DFT results

Compound	Symmetry	Theory	Average volume per atom [Å3/atom]
TiHf2NbSi4	Pmmm, #47	r2SCAN meta-GGA	16.2